DFT results

At the r2SCAN+rVV10 level, a surface Hf atom (bonded to 6 O, and to N of the adsorbate; 1.5 Å below the adsorbate-free surface's top heavy atom; one of 2 alike) beside intact adsorbed SiH2(NEt2)2 on (-111)-oriented monoclinic HfO2 after surface hydroxylation (2.3 × 10¹⁴ terminal and 2.3 × 10¹⁴ bridging OH groups/cm²) (θ = 0.57 nm⁻²) shows a shortest Hf–O bond of 2.01 Å, a maximum Hf–O bond length of 2.33 Å and an interatomic distance of the Hf-N bond (substrate to adsorbate) of 2.33 Å.